According to rev-vdW-DF2, Ir2P (Fm-3m) (remark: doubtful: it includes the strain energy of another functional's geometry) has a ΔE_f of -0.3 eV per atom. According to DFT (PBE), cubic In3W (Fm-3m) has a ΔE_f of 0.9 eV per atom. At the optB88-vdW level, ZrHfTi2O8 (P-1) shows a ΔE_f of -3.6 eV per atom. According to r2SCAN meta-GGA, orthorhombic TaNbV4N6 (Amm2) has a ΔE_f of -1.3 eV per atom.